Computed values

* Si3H, sheet, -2% biaxial strain in its plane: LDA VBM depth below vacuum 4.5 eV
* Mo2SSe3 (P-3m1), -1.5% biaxial strain in the (0001) plane: PBE+D3(BJ) cell volume per atom 19 A^3/atom
* Sr₂PtTeO₆ (I4/m, No. 87), external pressure of 4 GPa: PBEsol cell volume per atom 13 A^3/atom
* 3R-CuAlO₂, +2.4% isotropic strain within the (0001) plane: GW (G₀W₀@PBE) theoretical min. direct gap 3.883 eV
* TmSb (P63/mmc): PBE magnetic moment 0.8 μB per atom
* GeCoSi (F4̄3m, No. 216): revPBE average DOS within approximately ±0.2 eV of the Fermi level 0.426 states/eV per atom, average Fermi velocity 6.476 10⁵ m/s
* rock salt HgTe (Fm3̄m, No. 225): r²SCAN average DOS within approximately ±0.2 eV of the Fermi level 0.573 states/eV per atom, average Fermi velocity 7.812 10⁵ m/s
* Co2ZrSi2 (I4/mmm), -2.25% uniaxial strain along [110]: PBEsol lowest Γ-point phonon frequency excluding acoustic modes (imaginary reported as negative) 171.9 cm^-1
* Mn₆AlSnC₂ (P4/mmm, No. 123): PBEsol magnetic moment 0.7 μB per atom
* AlInN2 (C2/m): PBEsol cell volume per atom 11 A^3/atom
* InGe (I-4m2), on the lattice of PbGe: PBEsol average DOS within approximately ±0.2 eV of the Fermi level 0.576 states/eV per atom, average Fermi velocity 9.325 10⁵ m/s
* LuScTa₂O₈ (C2, No. 5): PBE distance from oxygen to the closest atom in its first coordination shell 1.879 Å, maximum distance from O to its first-shell neighbors 1.966 Å